| formula | space group | system | functional | remark | formation enthalpy [eV] |
|---|---|---|---|---|---|
| CuInAl₄O₈ | F4̄3m | neutral copper on the indium site, 56-atom cell, from the pure elements | r2SCAN | - | 1.20 |
| HfZr₂Rh₂NiAl₃ | Cm | neutral vacant rhodium site, 27-atom cell, from the pure elements | optB88-vdW | doubtful: it includes the strain energy of another functional's geometry | 2.54 |
| ordered Sc₀.₅Al₀.₅N | P4mm | neutral vacant aluminum site (site 2 of 3), 48-atom cell, from the pure elements | PBEsol | doubtful | 7.62 |
| ordered In₀.₇₅Ga₀.₂₅As | R3m | neutral vacant gallium site (site 1 of 2), 48-atom cell, from the pure elements | HSE06 | doubtful: it includes the strain energy of another functional's geometry | 4.18 |
| NiC₂N₂S₂ | C2/m | neutral vacant nitrogen site, 42-atom cell, from the pure elements | HSE06 | doubtful: it includes the strain energy of another functional's geometry | 3.02 |
| Pt4Ni3 | R3 | neutral Ni vacancy, 28-atom cell, Pt-rich | PBEsol | - | 1.17 |
| ScZrNi₂ | Fm3̄m | neutral scandium on the nickel site, 32-atom cell, from the pure elements | PET-OMat-S (machine-learned potential) | - | 2.16 |
| ScZrIrAg | F-43m | neutral Ir vacancy, 32-atom cell, from the pure elements | PBEsol | - | 2.92 |